Computed values

LuNi4B [P6/mmm] by DFT (PBE) → crystal density 9.54 g cm⁻³, formation energy with respect to competing phases -24 meV per atom, cohesive energy 5.40 eV atom⁻¹, total DOS at the Fermi energy 0.41 per eV per atom
TlPrHgTe3 [P63mc] by r2SCAN+rVV10 → crystal density 7.17 g cm⁻³, formation energy with respect to competing phases 29 meV per atom
orthorhombic MnGeN2 [#33] by DFT (r2SCAN) → crystal density 5.46 g cm⁻³, formation energy with respect to competing phases -38 meV per atom, cohesive energy 4.57 eV atom⁻¹; vs lab value: density 5.388 g/cm³ (MgGeN2 type, orthorhombic, calculated from unit cell)
orthorhombic TiIn2CuO6 [#51] by r2SCAN+U → crystal density 6.16 g cm⁻³, formation energy with respect to competing phases 25 meV per atom
monoclinic FeMnF6 [#14] by r2SCAN+U → crystal density 3.62 g cm⁻³
triclinic AuTeBr7 [#2] by r2SCAN+rVV10 → crystal density 4.88 g cm⁻³, formation energy with respect to competing phases 17 meV per atom, cohesive energy 2.14 eV atom⁻¹
tetragonal V2ZnO6 [#139] by DFT (r2SCAN) → crystal density 1.80 g cm⁻³, formation energy with respect to competing phases 27 meV per atom, cohesive energy 5.40 eV atom⁻¹; vs lab value: V2ZnO6 (C2): density 4350 kg/m³
hexagonal SnAgEr [#186] by DFT (PBE) → crystal density 9.22 g cm⁻³, formation energy with respect to competing phases -81 meV per atom, total DOS at the Fermi energy 0.15 per eV per atom
orthorhombic OsKBr5 [#65] by DFT (r2SCAN) → crystal density 3.93 g cm⁻³, cohesive energy 2.84 eV atom⁻¹, total DOS at the Fermi energy 0.26 per eV per atom
triclinic Cr2O7I [#1] by r2SCAN+rVV10 → crystal density 3.87 g cm⁻³, formation energy with respect to competing phases 31 meV per atom, cohesive energy 4.31 eV atom⁻¹
Mg3Ti6C2N7 [I41/a] by DFT (r2SCAN) → crystal density 4.52 g cm⁻³, cohesive energy 5.97 eV atom⁻¹, total DOS at the Fermi energy 0.139 per eV per atom
tetragonal Rh5FeSc2B2 [#127] by DFT (r2SCAN) → crystal density 8.65 g cm⁻³, formation energy with respect to competing phases -52 meV per atom, cohesive energy 6.04 eV atom⁻¹, total DOS at the Fermi energy 0.27 per eV per atom
orthorhombic Zn2NI [#62] by r2SCAN+rVV10 → crystal density 5.78 g cm⁻³, formation energy with respect to competing phases -60 meV per atom, cohesive energy 2.76 eV atom⁻¹
TlAuS2 [P4bm] by r2SCAN+rVV10 → crystal density 7.96 g cm⁻³, cohesive energy 3.31 eV atom⁻¹, total DOS at the Fermi energy 0.035 per eV per atom
hexagonal VB2 by DFT (PBE) → crystal density 5.12 g cm⁻³, cohesive energy 6.71 eV atom⁻¹, total DOS at the Fermi energy 0.42 per eV per atom; vs lab value: density 5.05 g/cm³, cohesive energy 438.2 kcal/mol (derived from the formation enthalpy)
Ba2La2S5 [C2/m] by DFT (PBE) → crystal density 3.97 g cm⁻³, formation energy with respect to competing phases 37 meV per atom, cohesive energy 5.21 eV atom⁻¹
tetragonal WFe2O6 [#131] by DFT (PBE) → crystal density 2.12 g cm⁻³, formation energy with respect to competing phases 161 meV per atom, cohesive energy 5.62 eV atom⁻¹
BaCrO3 [I4/mcm] by DFT (r2SCAN) → crystal density 6.56 g cm⁻³, formation energy with respect to competing phases 111 meV per atom, cohesive energy 5.39 eV atom⁻¹
hexagonal ZnAg3KS3 [#188] by r2SCAN+rVV10 → crystal density 4.80 g cm⁻³, formation energy with respect to competing phases 88 meV per atom, cohesive energy 3.19 eV atom⁻¹
triclinic ReMn2RaO6 [#1] by DFT (r2SCAN) → crystal density 6.66 g cm⁻³, formation energy with respect to competing phases 108 meV per atom, cohesive energy 5.34 eV atom⁻¹
Fe(OH)3 [R3c] by r2SCAN+U → crystal density 3.22 g cm⁻³; vs lab value: Fe(OH)3 (monoclinic): density 3.12 g/cm³ (298 K)
orthorhombic Mn2CoCs2Se4 [#21] by DFT (PBE) → crystal density 4.82 g cm⁻³, formation energy with respect to competing phases 39 meV per atom, cohesive energy 3.46 eV atom⁻¹
orthorhombic PdMn6SrO12 [#71] by DFT (r2SCAN) → crystal density 5.54 g cm⁻³, formation energy with respect to competing phases 138 meV per atom, cohesive energy 4.93 eV atom⁻¹, total DOS at the Fermi energy 0.13 per eV per atom
YIrTe [F-43m] by DFT (r2SCAN) → crystal density 9.75 g cm⁻³, formation energy with respect to competing phases 225 meV per atom, cohesive energy 5.51 eV atom⁻¹, total DOS at the Fermi energy 0.01 per eV per atom
orthorhombic RhCo2CaB2 [#65] by DFT (r2SCAN) → crystal density 6.86 g cm⁻³, formation energy with respect to competing phases 55 meV per atom, cohesive energy 5.26 eV atom⁻¹, total DOS at the Fermi energy 0.32 per eV per atom
TiNbO4 [Cmmm] by DFT (PBE) → crystal density 4.99 g cm⁻³, formation energy with respect to competing phases 37 meV per atom, cohesive energy 6.90 eV atom⁻¹, total DOS at the Fermi energy 0.56 per eV per atom
SrLaVO4 [I4mm] by DFT (r2SCAN) → crystal density 6.04 g cm⁻³, formation energy with respect to competing phases -16 meV per atom, cohesive energy 6.33 eV atom⁻¹, total DOS at the Fermi energy 0.14 per eV per atom
monoclinic VFeOF5 [#4] by DFT (PBE) → crystal density 3.18 g cm⁻³, formation energy with respect to competing phases 1 meV per atom, cohesive energy 4.86 eV atom⁻¹, total DOS at the Fermi energy 0.23 per eV per atom
tetragonal LaCa3SbTe3 [#123] by DFT (r2SCAN) → crystal density 4.74 g cm⁻³, formation energy with respect to competing phases 57 meV per atom, cohesive energy 4.21 eV atom⁻¹
cubic Pd4Zr3Mg [#229] by DFT (r2SCAN) → crystal density 8.32 g cm⁻³, formation energy with respect to competing phases 90 meV per atom, cohesive energy 5.00 eV atom⁻¹, total DOS at the Fermi energy 0.89 per eV per atom
monoclinic ZnK2I4 [#4] by r2SCAN+rVV10 → crystal density 3.88 g cm⁻³, formation energy with respect to competing phases -13 meV per atom, cohesive energy 2.60 eV atom⁻¹
orthorhombic Nb3Si [#63] by DFT (r2SCAN) → crystal density 7.43 g cm⁻³, formation energy with respect to competing phases 46 meV per atom, cohesive energy 6.44 eV atom⁻¹, total DOS at the Fermi energy 0.50 per eV per atom; vs lab value: Nb3Si (Ni3P type): density 7.3 g/cm³